{"compound": "CdI2-type germanium(II) iodide", "system": "2D form, 1-layer-thick film", "method": "rev-vdW-DF2", "mean distance to the nearest neighbour [Å]": 3.018, "height between the outermost atoms [Å]": 3.532, "lattice constant a [Å]": 4.239}
{"compound": "Sn4As3", "space_group": "R-3m", "system": "(10-11) surface, 3.5 Å film", "method": "DFT (PBEsol)", "mean distance to the nearest neighbour [Å]": 2.672, "distance between the film's outermost nuclei [Å]": 2.664, "shortest distance between two atoms [Å]": 2.642}
{"compound": "WTaC2(010) slab", "space_group": "C2/m", "system": "film 4.7 angstroms in thickness", "method": "DFT (PBEsol)", "mean distance to the nearest neighbour [Å]": 2.123, "distance between the film's outermost nuclei [Å]": 3.210, "shortest distance between two atoms [Å]": 2.064}
{"compound": "TaZrC2(10-10) slab", "space_group": "R-3m", "system": "film 5.6 angstroms in thickness", "method": "DFT (PBE)", "mean distance to the nearest neighbour [Å]": 2.083, "distance between the film's outermost nuclei [Å]": 4.465, "shortest distance between two atoms [Å]": 1.993}
{"compound": "PtTiSi(001) slab", "space_group": "Pnma", "system": "film 7.4 angstroms in thickness", "method": "DFT (PBE)", "mean distance to the nearest neighbour [Å]": 2.494, "distance between the film's outermost nuclei [Å]": 5.850, "shortest distance between two atoms [Å]": 2.387}
{"compound": "AlGaN2(100) slab", "space_group": "Pmn2_1", "system": "film 6.3 angstroms in thickness", "method": "DFT (PBE)", "mean distance to the nearest neighbour [Å]": 1.851, "distance between the film's outermost nuclei [Å]": 4.857, "shortest distance between two atoms [Å]": 1.797}
{"compound": "NiAs-type chromium monoantimonide(11-20) slab", "system": "film 8.0 angstroms in thickness", "method": "DFT (PBE)", "mean distance to the nearest neighbour [Å]": 2.691, "distance between the film's outermost nuclei [Å]": 6.281, "shortest distance between two atoms [Å]": 2.675}
{"compound": "NiCoGeSi(010) slab", "space_group": "P2_1/m", "system": "film 6.5 angstroms in thickness", "method": "DFT (PBEsol)", "mean distance to the nearest neighbour [Å]": 2.237, "distance between the film's outermost nuclei [Å]": 4.918, "shortest distance between two atoms [Å]": 2.188}
{"compound": "TaTiC2(11-20) slab", "space_group": "R-3m", "system": "film 7.7 angstroms in thickness", "method": "DFT (PBEsol)", "mean distance to the nearest neighbour [Å]": 2.114, "distance between the film's outermost nuclei [Å]": 6.178, "shortest distance between two atoms [Å]": 2.039}
{"compound": "CuBaF4(010) slab", "space_group": "Cmc2_1", "system": "film 21.4 angstroms in thickness", "method": "DFT (PBEsol)", "mean distance to the nearest neighbour [Å]": 2.084, "distance between the film's outermost nuclei [Å]": 19.77, "shortest distance between two atoms [Å]": 1.906}
{"compound": "VTa2C3(10-10) slab", "space_group": "P-3m1", "system": "film 5.4 angstroms in thickness", "method": "DFT (PBE)", "mean distance to the nearest neighbour [Å]": 2.003, "distance between the film's outermost nuclei [Å]": 4.177, "shortest distance between two atoms [Å]": 1.936}
{"compound": "ilmenite NiTiO3", "space_group": "R-3", "system": "(0001) surface, 9.0 Å film", "method": "DFT (PBEsol)", "remark": "not the ground state", "mean distance to the nearest neighbour [Å]": 1.869, "distance between the film's outermost nuclei [Å]": 6.858, "shortest distance between two atoms [Å]": 1.795}